Calculated properties

TaNbC$_{2}$(010) surface (C2/m), 4.7 Å thick layer by DFT-PBEsol => density of states within about 0.2 eV of the Fermi level 0.620 states/eV per atom